| Compound | Space group | Method | Density of states within about 0.4 eV of the Fermi level [states/eV per atom] |
|---|---|---|---|
| MoRu5Al4 | P4/mmm | r²SCAN | 0.656 |